Calculations on In2GaAlO6 (R3) (+1.6% biaxial strain in the (0001) plane) with PBE yield a strain normal to the (0001) plane of -1.267 %.
Calculations on ordered Ge₀.₁₂₅Si₀.₈₇₅ (#6) (-2.4% uniaxial strain along [001]) with r2SCAN yield a volume of 20.1 Å³/atom.
Calculations on ordered Zr₀.₅Ti₀.₅CoAs (#115) with r2SCAN yield a density of 7.324 g/cm³, a mean distance to the nearest neighbour of 2.453 Å, a lattice constant a of 4.025 Å, a lattice constant c of 5.694 Å and a mean distance from the As site to its 4 nearest neighbours of 2.465 Å.
With PBE, we obtain for ordered W₀.₅Mo₀.₅O₃ (#103) (+1% biaxial strain in the (001) plane) (remark: doubtful: the result may have an error that comes from the set-up or the analysis) a mean electron mass of 0.23 m_e.